DFT results

Within PBEsol on rescaled r2SCAN geometries, the Mg_Cu-O_i pair in Cu (copper) (Fm-3m) (108-site supercell) (remark: not checked against measurements) is found to have a binding energy (of the most stable configuration found, positive if they attract) of 0.750 eV.